With DFT-PBEsol, we obtain for AuGaSe2 (P3m1) an average DOS within approximately ±0.2 eV of the Fermi level of 0.300 states/eV per atom and a Fermi-surface average of v_F of 3.285 10⁵ m/s.
Experimentally, Mg2Sn (Fm-3m) has a formation enthalpy of -76.57 kJ/mol (antifluorite, 300 K). With PET-OMAD-S (machine-learned potential), we obtain for cubic Mg2Sn a formation energy of -0.22 eV per atom.